DFT results

cubic boron nitride [F-43m, No. 216], N-on-B antisite defect (N_B), q = -1, S = 1/2, approximate Cs symmetry / DD-PBE0 on HSE06 geometries / net spin magnetization summed over all B sites 0.03 electrons / net spin magnetization summed over all N sites 0.97 electrons